rhombohedral Li4CaBi2 (No. 166) was studied in PET-OMat-S+D3(BJ) (machine-learned potential), where its lowest Γ-point phonon frequency excluding acoustic modes (imaginary reported as negative) equals 50.45 cm-1.